Calculated properties

r2SCAN run on NiFe₅ [P4/mmm] finished: ε1 at 633 nm = -3.0, imaginary part of the dielectric function at 633 nm = 22
r2SCAN run on Ga₃CuCa₂ [Cm] finished: ε1 at 633 nm = 0.54, imaginary part of the dielectric function at 633 nm = 23